Calculated properties

We ran r²SCAN+U+rVV10 on TaZrMnK5O5F6 (space group P4/nmm, tetragonal) and found that its shear modulus is 40 GPa and its Young's modulus is 103 GPa.
We ran r²SCAN on SrTe2 (space group Pa-3, cubic) and found that its shear modulus is 8 GPa and its Young's modulus is 21 GPa.
When Ti2HfO3 (space group P-6, hexagonal) is calculated with r²SCAN+U, the shear modulus is 131 GPa and the Young's modulus is 312 GPa.
When TiGeO4 (space group Cmmm, orthorhombic) is calculated with r²SCAN+U, the shear modulus is 134 GPa and the Young's modulus is 339 GPa.
When orthorhombic Cu3Ge is calculated with r²SCAN, the shear modulus is 52 GPa and the Young's modulus is 140 GPa.
We ran r²SCAN+U on W2V2BiErO12 (space group P21, monoclinic) and found that its shear modulus is 86 GPa and its Young's modulus is 220 GPa.
When Sn2Cs2Te5 (space group C2/c, monoclinic) is calculated with r²SCAN+rVV10, the shear modulus is 4 GPa and the Young's modulus is 11 GPa.
When In4Cu2Se7 (space group C2, monoclinic) is calculated with r²SCAN+rVV10, the shear modulus is 20 GPa and the Young's modulus is 52 GPa.